DFT results

B2 RbCl, calculated at 300 K | r2SCAN+rVV10 | phonon frequency at 50% of cumulative κ_lat (grain size 100 nm): 59 cm⁻¹ | phonon frequency at 90% of cumulative κ_lat (grain size 100 nm): 114 cm⁻¹
spinel CuInSnS4 (space group Imma, No. 74), calculated at 600 K | r2SCAN | phonon frequency at 50% of cumulative κ_lat (grain size 100 nm): 47 cm⁻¹ | phonon frequency at 90% of cumulative κ_lat (grain size 100 nm): 134 cm⁻¹
CaY2O4 (space group Cmcm, No. 63), calculated at 300 K | r2SCAN | phonon frequency at 50% of cumulative κ_lat (grain size 100 nm): 119 cm⁻¹ | phonon frequency at 90% of cumulative κ_lat (grain size 100 nm): 273 cm⁻¹
Ca2MgTeO6 (space group P2_1/c, No. 14), calculated at 600 K | r2SCAN | phonon frequency at 50% of cumulative κ_lat (grain size 100 nm): 89 cm⁻¹ | phonon frequency at 90% of cumulative κ_lat (grain size 100 nm): 252 cm⁻¹
MnTaO4 (space group C2/m), at 300 K | r2SCAN+U | phonon frequency at 50% of cumulative κ_lat (grain size 100 nm): 85 cm⁻¹ | phonon frequency at 90% of cumulative κ_lat (grain size 100 nm): 276 cm⁻¹
U2ZrS5 (space group Pnma, No. 62), calculated at 300 K | r2SCAN | phonon frequency at 50% of cumulative κ_lat (grain size 100 nm): 45 cm⁻¹ | phonon frequency at 90% of cumulative κ_lat (grain size 100 nm): 119 cm⁻¹
KEuMo2O8 (space group P-1), at 300 K | r2SCAN | phonon frequency at 50% of cumulative κ_lat (grain size 100 nm): 56 cm⁻¹ | phonon frequency at 90% of cumulative κ_lat (grain size 100 nm): 296 cm⁻¹
MnV2TeO7 (space group P-1, No. 2), calculated at 300 K | r2SCAN+U | phonon frequency at 50% of cumulative κ_lat (grain size 100 nm): 56 cm⁻¹ | phonon frequency at 90% of cumulative κ_lat (grain size 100 nm): 197 cm⁻¹
Y3VO6 (space group R-3, No. 148), calculated at 600 K | r2SCAN+U | phonon frequency at 50% of cumulative κ_lat (grain size 100 nm): 77 cm⁻¹ | phonon frequency at 90% of cumulative κ_lat (grain size 100 nm): 215 cm⁻¹
w-BN (space group P6_3mc, No. 186), calculated at 600 K | r2SCAN | phonon frequency at 50% of cumulative κ_lat (grain size 100 nm): 573 cm⁻¹ | phonon frequency at 90% of cumulative κ_lat (grain size 100 nm): 807 cm⁻¹
NaP4N7 (space group C2/c), at 300 K | r2SCAN | phonon frequency at 50% of cumulative κ_lat (grain size 100 nm): 141 cm⁻¹ | phonon frequency at 90% of cumulative κ_lat (grain size 100 nm): 418 cm⁻¹
CuAlTeS (space group Cc), at 600 K | r2SCAN | phonon frequency at 50% of cumulative κ_lat (grain size 100 nm): 42 cm⁻¹ | phonon frequency at 90% of cumulative κ_lat (grain size 100 nm): 82 cm⁻¹